First-principles data

Hf2GeSiO8 in Cmmm, neutral H interstitial, 24-atom cell, from the pure elements by hybrid DFT (HSE06) (remark: doubtful: it includes the strain energy of another functional's geometry) -> ΔE_f 1.04 eV